First-principles data

Ti5In (Amm2, No. 38), (010) face, 8.8 Å thick by MACE-MPA-0 (machine-learned potential) → surface energy 1.6 J/m²
NbVFe2 (P4/mmm), (110) surface, 5.9 Å film by PBEsol (remark: doubtful) → surface energy 2.9 J/m²
TaW3Mo4 (Immm, No. 71), (010) face, 4.5 Å thick by EAM (force field) → surface energy 2.3 J/m²
CsCl-type USb, (110) face, 15.6 Å thick by r2SCAN → surface energy 0.6 J/m²
HfTi7N4 (Imm2), (010) surface, 10.4 Å film by MACE-MPA-0 (machine-learned potential) → surface energy 2.2 J/m²
MnNi3 (I4/mmm), (100) surface, 3.5 Å film by PET-OMat-S (machine-learned potential) → surface energy 2.2 J/m²
ScZnSn (Pnma, No. 62), (010) face, 8.6 Å thick by HSE06 (remark: doubtful: it includes the strain energy of another functional's geometry) → surface energy 1.0 J/m²
Ti5Rh4Pt (P4/mmm), (110) surface, 8.2 Å film by HSE06 (remark: doubtful: it includes the strain energy of another functional's geometry) → surface energy 2.1 J/m²
Mg3Ag2Ga4Al2 (P-3m1, No. 164), (10-10) face, 7.6 Å thick by PBEsol → surface energy 1.1 J/m²
ordered Cd0.2Hg0.8S (Cm, No. 8), (010) face, 6.2 Å thick by r2SCAN → surface energy 0.3 J/m²
Ni, (311) face, 11.5 Å thick by r2SCAN (remark: doubtful: it includes the strain energy of another functional's geometry) → surface energy 2.6 J/m² [measured: Ni (Fm-3m): mean surface energy 2.28 J/m² (solid-vapor surface)]
MgCd3S3Se (P3m1), (11-20) surface, 6.2 Å film by r2SCAN → surface energy 0.5 J/m²